Simulation summary

Calculations on ordered In₀.₂₅Ga₀.₇₅Se (space group No. 10) with r²SCAN+D3(BJ) yield a directionally averaged hole effective mass (harmonic mean) of 0.294 m_0.
Calculations on Ta₂Co₂AlSb (space group No. 122) with LDA (VWN) yield a directionally averaged hole effective mass (harmonic mean) of 0.567 m_0.
Calculations on ordered Li₂TlAlSe₀.₅S₃.₅ (space group No. 1) with r2SCAN meta-GGA yield a directionally averaged hole effective mass (harmonic mean) of 0.719 m_0.
With GLLB-SC, we obtain for ZrSnS₄ (space group No. 15) a directionally averaged hole effective mass (harmonic mean) of 1.129 m_0.
Calculations on Tl2HSBr (space group P21/m) with r2SCAN meta-GGA yield a directionally averaged hole effective mass (harmonic mean) of 0.827 m_0.
Calculations on ordered Cs₀.₅K₀.₅ZnSb₀.₇₅P₀.₂₅ (space group No. 8) with r2SCAN meta-GGA yield a directionally averaged hole effective mass (harmonic mean) of 0.148 m_0 and a mixing energy relative to CsKZn₂Sb₂ and CsKZn₂P₂ in the P-3m1 structure of 26.38 meV/atom.
Calculations on a 2D form of CaMnCl₆ (space group No. 5) (number of layers: 2) with r2SCAN meta-GGA (remark: doubtful) yield a directionally averaged hole effective mass (harmonic mean) of 8.295 m_0.
Calculations on CsRb₂MgBr₅ (space group No. 71) with DFT-LDA (remark: doubtful) yield a directionally averaged hole effective mass (harmonic mean) of 2.273 m_0.
Calculations on Tl2PtBr4 (space group P4/mmm) with HSE06 hybrid DFT yield a directionally averaged hole effective mass (harmonic mean) of 0.553 m_0.
Calculations on ScVO4 (space group Cmcm) with r2SCAN meta-GGA (remark: doubtful) yield a directionally averaged hole effective mass (harmonic mean) of 1.998 m_0.
Calculations on NaLi₂Ba₃SbBi₂ (space group No. 38) with DFT (PBEsol) yield a directionally averaged hole effective mass (harmonic mean) of 0.165 m_0, a GH of 17.86 GPa, a Young's modulus E in the Hill approximation of 44.30 GPa, a highest Γ-point phonon frequency of the simulation cell of 251.3 cm^-1, a mixing energy relative to Na₃Ba₃SbBi₂ and Li₃Ba₃SbBi₂ in the P-62m structure of -1.238 meV/atom and an isotropic Poisson ratio (VRH) of 0.240.
With r2SCAN meta-GGA, we obtain for IrPTe (space group No. 31) a directionally averaged hole effective mass (harmonic mean) of 0.270 m_0.
With r²SCAN+D3(BJ)+SOC, we obtain for ordered BiSbS₁.₅Se₁.₅ (space group No. 26) a directionally averaged hole effective mass (harmonic mean) of 0.629 m_0.
Calculations on Al5As3Sb2 (space group R3m) with r²SCAN+SOC yield a directionally averaged hole effective mass (harmonic mean) of 0.229 m_0.
With r2SCAN meta-GGA, we obtain for AlAsS₄ (space group No. 82) (remark: doubtful) a directionally averaged hole effective mass (harmonic mean) of 1.316 m_0.
With r²SCAN+rVV10, we obtain for CrInSe₃ (space group No. 36) a directionally averaged hole effective mass (harmonic mean) of 0.433 m_0 and a maximum atom-resolved spin moment of 3.181 μB.
Calculations on ScGa2F9 (space group P-3m1) with r2SCAN meta-GGA (remark: doubtful: two programs disagree under PBEsol) yield a directionally averaged hole effective mass (harmonic mean) of 2.904 m_0, an isotropic Poisson ratio (VRH) of 0.298 and a speed of sound (longitudinal, polycrystalline) of 7.454 km s⁻¹.
With MS0, we obtain for AgNCO (space group No. 11) a directionally averaged hole effective mass (harmonic mean) of 1.591 m_0.
Calculations on ZnGa₂S₂TeSe (space group No. 1) with LDA+U yield a directionally averaged hole effective mass (harmonic mean) of 0.293 m_0.
With DFT (PBEsol), we obtain for Fr₃FeF₆ (space group No. 225) a directionally averaged hole effective mass (harmonic mean) of 1.629 m_0, a stiffness matrix element C11 of 68.44 GPa, a stiffness matrix element C12 of 15.45 GPa, a stiffness matrix element C44 of -1.02 GPa and a maximum atom-resolved spin moment of 4.040 μB.
With r2SCAN meta-GGA, we obtain for CrAsSe (space group No. 198) a directionally averaged hole effective mass (harmonic mean) of 0.385 m_0, a GH of 60.86 GPa, a Young's modulus E in the Hill approximation of 148.8 GPa, a stiffness matrix element C11 of 188.0 GPa, a stiffness matrix element C12 of 39.85 GPa and a stiffness matrix element C44 of 53.36 GPa.
Calculations on In3Ga2AsSb4 (space group Imm2) with HSE06 hybrid DFT (remark: doubtful: the gap is so narrow that the bands may be inverted) yield a directionally averaged hole effective mass (harmonic mean) of 0.049 m_0.
With r2SCAN meta-GGA, we obtain for ordered In₀.₅Ga₀.₅VO₄ (space group No. 3) a directionally averaged hole effective mass (harmonic mean) of 1.199 m_0 and a mixing energy relative to InVO₄ and GaVO₄ in the P2/c structure of 15.60 meV/atom.
With DFT (PBEsol), we obtain for ordered In₀.₆Al₀.₂Ga₀.₂P (space group No. 6) a directionally averaged hole effective mass (harmonic mean) of 0.196 m_0 and a mixing energy relative to In₃Al₂P₅ and In₃Ga₂P₅ in the R3m structure of 0.650 meV/atom.